Simulation summary

r2SCAN+rVV10 gives C12H9MnO3S [P21/m] a formation enthalpy of -0.20 eV atom⁻¹. r2SCAN+U gives Mg2CrO4 [C2/c] a formation enthalpy of -2.61 eV atom⁻¹. r2SCAN gives La2Pd3AgAl4 [P-4m2] (remark: metallic, and in good metals electrons carry most of the heat) a ratio of bulk modulus to shear modulus of 5.03, a longitudinal speed of sound of 4.31 km s⁻¹, a shear-wave speed cs of 1.71 km s⁻¹, a Debye sound velocity vD of 1.94 km s⁻¹, a ΘD of 212 K and a κL,min of 0.58 W/(m K). r2SCAN+SOC gives K2SrPbF8 [P2/m] a spin splitting of the valence band of 0.00 meV, a spin-splitting parameter α of the valence band of 0.00 eV Å, a conduction band spin-splitting energy of 0.00 meV and a spin-splitting parameter α of the conduction band of 0.00 eV Å. r2SCAN predicts that Y2NiIrIn4 [Amm2] has an unscreened free-carrier plasma energy ħω_p of 3.80 eV, a minimum unscreened plasma energy over polarizations of 3.29 eV, a lowest plasmon frequency of 12.76 eV, a solar absorptance of an opaque sample of 45 %, a T_vis of a 10 nm film of 26 % and a width of the hyperbolic frequency range of 0.00 eV. r2SCAN gives BiInSbO6 [P42nm] a λ_dip (reflectance) of 500 nm and a reflectivity at the bottom of the spectral dip of 13 %. r2SCAN predicts that Ca5(AsO4)3F [P-1] has a formation enthalpy of -2.65 eV atom⁻¹. r2SCAN predicts that MgPd14Al [P4/mmm] has an Al quadrupolar coupling magnitude of 1.31 MHz and a highest zero-field quadrupole resonance frequency of the Al nuclei of 0.393 MHz.